SnS with 10^19.11 sodium dopant atoms per cubic centimetre, synthesized at 390 °C with the anion share set to 1 | HSE (33% exact exchange) with charged-cell correction | acceptor energy level 0.00140 eV
GaSb with 10^20.6 zinc dopant atoms per cubic centimetre, synthesized at 700 °C with the anion share set to 0.73 | r²SCAN (remark: in holes, at the solubility limit) | log10 doping limit (cm⁻³) 20.81
Na2BaO2 (space group P-3m1) | r²SCAN | net magnetic moment μ 0.00 μB/atom
NaSiBO4 (space group I-4) | r²SCAN | net magnetic moment μ 0.00 μB/atom